Simulation summary

Sc5In3C4S4 [Cm] by r²SCAN -> ρ_calc 4.862 g/cm^3, average nearest-neighbor distance ⟨dNN⟩ 2.410 Å, unit-cell edge length a 12.11 Å, unit-cell parameter b 6.991 Å, unit-cell edge length c 7.204 Å, interaxial angle β in the conventional cell 123.4 degrees
MgSc2Pd4Sn(11-20) surface [R-3m], film thickness 4.6 Å by vdW-DF2 -> calculated E_gap 0.0 eV
SrPt2GaGe(100) surface [P4/nmm], film thickness 8.6 Å by HSE -> calculated E_gap 0.0 eV
V3WCr [C2/m], (001) surface, 5.8 Å film by r²SCAN -> average nearest-neighbor distance ⟨dNN⟩ 2.422 Å, distance between the top and bottom atomic planes of the slab 4.832 Å, shortest nearest-neighbor distance 2.375 Å
Ga3AlN2P2 [Amm2], neutral P-on-Al antisite, 32-atom simulation cell, with respect to the elemental phases by optB86b-vdW (remark: doubtful: it includes the strain energy of another functional's geometry) -> formation enthalpy 2.7 eV
Ga4Se3S [C2/m] by rVV10 -> formation energy from the elements -0.6 eV per atom
ZrPtIn5 [P4/mmm], Pd substituting for Pt, 1 in 4 by GGA-PBEsol -> substitution energy 0.0 eV
Mg4CuIn [C2/c], substitutional Sn impurity at the Mg site (13-fold site), 1-in-16 replacement by HISS -> near-Fermi-level density of states (DOS, window half-width ≈ 0.4 eV) 0.319 states/eV per atom
HfTiCu(110) surface [I4mm], film thickness 4.3 Å by GGA-PBEsol -> electron work function 4.0 eV
TiFePt2 [P4/mmm], Ni substituting for Fe, 1 in 8 by r2SCAN+rVV10 (remark: doubtful) -> substitution energy -0.1 eV
RbLaSe2(11-20) surface [R-3m], film thickness 17.6 Å by optB88-vdW -> E_vac − E_VBM 4.2 eV
In3GaTe4 [Cmmm] by MS1 -> near-Fermi-level density of states (DOS, window half-width ≈ 0.4 eV) 0.415 states/eV per atom
HfRhGe(10-10) surface [P-62m], film thickness 22.7 Å by GGA-PBEsol -> surface energy 2.5 J/m^2
AlB2-type titanium diboride, substitutional Pt impurity at the Ti site, 1-in-8 replacement by WC (remark: doubtful: it includes the strain energy of another functional's geometry) -> substitution energy 5.4 eV
HfTi3Mo4C8 [P2/m], neutral C vacancy (site 3 of 3), 32-atom cell, from the pure elements by r2SCAN-L (remark: doubtful: it includes the strain energy of another functional's geometry) -> formation enthalpy 0.0 eV
YTiCu3Pd3 [Pm] by SevenNet-l3i5 (machine-learned potential) -> Hill shear modulus 29.79 GPa, Young's modulus (Voigt–Reuss–Hill average) 82.58 GPa, Γ-point frequency of the computational cell's topmost phonon branch 204.6 1/cm, polycrystalline Poisson's ratio ν (Hill average) 0.386, polycrystalline longitudinal sound velocity 4.330 km s⁻¹, aggregate shear-wave velocity VS 1.866 km s⁻¹